Within PBE, the (100) facet of BaZn2Ga2 intermetallic in No. 129 (4.5 Å film) is found to have a surface energy of 0.7 J/m2.
The (11-20) facet of FeCo2 intermetallic in No. 187 (3.7 Å film) was studied in r2SCAN (remark: doubtful: it includes the strain energy of another functional's geometry), where its surface energy equals 2.2 J/m2.
Within PBEsol, the (010) facet of tungsten molybdenum chromium nitride W2MoCrN4 in No. 8 (5.7 Å film) is found to have a surface energy of 2.3 J/m2.
The (110) facet of CsCl-type RuSi (12.4 Å film) was studied in PBEsol, where its surface energy equals 1.9 J/m2.
The (110) facet of ordered Sc0.6Al0.4N in No. 139 (8.7 Å film) was studied in PBEsol, where its surface energy equals 1.1 J/m2.
The (110) facet of vacancy-ordered double perovskite PbCs2Cl6 (3.8 Å film) was studied in MACE-MPA-0+D3(BJ) (machine-learned potential), where its surface energy equals 0.2 J/m2.
Within PBEsol, the (11-20) facet of Ge2SiC in No. 160 (3.5 Å film) (remark: doubtful: it includes the strain energy of another functional's geometry) is found to have a surface energy of 0.8 J/m2.
Within LDA, the (001) surface of ZrTiO4 in P2/c (5.1 Å film) (remark: doubtful: it includes the strain energy of another functional's geometry) is found to have a surface energy of 1.4 J/m2.
Within PET-OMat-S (machine-learned potential), the (110) facet of CsCl-type AgSc (7.2 Å film) is found to have a surface energy of 1.0 J/m2.
The (001) surface of Cs2AgF4 in I4/mmm (7.4 Å film) was studied in r2SCAN (remark: doubtful: it includes the strain energy of another functional's geometry), where its surface energy equals 0.1 J/m2.
The (10-10) facet of C14 Laves phase Fe2Nb (8.1 Å film) was studied in SevenNet-l3i5 (machine-learned potential), where its surface energy equals 1.8 J/m2.
Within MS2, the (001) facet of baddeleyite-type HfO2 (5.2 Å film) (remark: doubtful: it includes the strain energy of another functional's geometry) is found to have a surface energy of 1.4 J/m2.
The (111) facet of Mg3Bi intermetallic in No. 221 (10.5 Å film) was studied in PBEsol, where its surface energy equals 0.5 J/m2.
The (100) facet of calcium palladium germanide Ca2Pd2Ge in No. 43 (9.9 Å film) was studied in PBEsol, where its surface energy equals 1.2 J/m2.
Within MACE-MPA-0+D3(BJ) (machine-learned potential), the (001) facet of α-SrSi2 (6.5 Å film) is found to have a surface energy of 1.0 J/m2.
The (11-20) facet of In3PAs2 in No. 156 (4.2 Å film) was studied in r2SCAN (remark: doubtful: it includes the strain energy of another functional's geometry), where its surface energy equals 0.5 J/m2.